Simulation summary

With hybrid DFT (HSE06), we obtain for orthorhombic CoRuPt2Ni3 in Imm2, no. 44 (remark: doubtful: the cell isn't fully relaxed) a density of states within about 0.4 eV of the Fermi level of 0.376 states/eV per atom, a spin polarisation near the Fermi level of -27.96 %, a largest spin moment on one atom of 2.389 μB and an energy of mixing from CoPt3Ni3 and CoRu3Ni3 in the Imm2 structure of 0.452 meV/atom. With AM05, we obtain for a mercury substitutional on aluminum in trigonal AgAlS2 in P3m1, no. 156 (1-in-9 replacement) (remark: doubtful: it includes the strain energy of another functional's geometry) a substitution energy of 3.31 eV. With DFT (LDA), we obtain for tetragonal HfCu2 in I4/mmm, no. 139 a density of states within about 0.4 eV of the Fermi level of 0.439 states/eV per atom. With DFT-PBEsol, we obtain for monoclinic Sc6AsP2Sb2Bi in C2/m, no. 12 a volume of 21.7 Å³ per atom.